DFT results

Crystal & Space group & Case & Functional & Remark & Result \\
\hline
(101) surface of α-cristobalite SiO$_{2}$ with a single-silanol density of 4.9 nm⁻² & - & C atom (in C3H9O4Si; bonded to 2 H, O and C) of the adsorbed product of the step O-SiHMe(OEt)* + O3 → O-SiH(OEt)(OOOMe)* (earlier: SiHMe(OEt)2 binds at O-H and loses OEt as EtOH), 0.61 nm⁻² coverage & r2SCAN on r2SCAN+rVV10 geometries & the product may have lower forms & ground-state Bader charge of C 0.51 e; q$_{Bader}$(C) with the core hole (hole charge included) -0.56 e; Bader electrons gained by the adsorbate upon core-hole creation (overestimates the charge transfer) 0.08 \\
4H-SiC & P63mc & Sc on Si's site next to interstitial O, 4H polytype, charge -1, on the Si site with 4 C at 1.88 to 1.89 Å and the C site with 4 Si at 1.89 Å, atom: C with 1 O at 1.41 Å, 2 Si at 1.79 Å and 1 Sc at 2.16 Å, 1.4 Å from the defect & r²SCAN & - & ground-state Bader charge of C -1.35 e; change in C Bader charge relative to the perfect crystal 1.38 e \\
hydroxylated monoclinic HfO$_{2}$($\bar{1}$11) slab carrying 2.3 terminal OH groups, 2.3 bridging OH groups and 2.3 H$_{2}$O molecules per square nanometer of surface & - & C atom (in C6H18N3Zr; bonded to 3 H and N; one of 6 alike) of the adsorbed product of the step O-H* + Zr(NMe2)4 → O-Zr(NMe2)3* + HNMe2, 0.76 nm⁻² coverage & r2SCAN on r2SCAN+rVV10 geometries & the product may have lower forms & ground-state Bader charge of C 0.37 e; q$_{Bader}$(C) with the core hole (hole charge included) -0.75 e; Bader electrons gained by the adsorbate upon core-hole creation (overestimates the charge transfer) 0.12; CLS_max − CLS_min for C 1s over like atoms (initial state) 0.53 eV \\